Simulation summary

| Compound | Symmetry | Method | Result |
|---|---|---|---|
| trigonal Sr₃CaRe₂N₆ | P3̄m1 | r2SCAN+SOC | magnitude of the valence-band spin splitting 0.00 meV; linear spin-splitting coefficient for holes 0.00 eV Å; CB spin splitting 0.00 meV; conduction-band spin-splitting coefficient α 0.00 eV Å |
| hexagonal Nb₂NiAl₃ | P6₃/mmc | r2SCAN meta-GGA | bulk modulus B 169 GPa |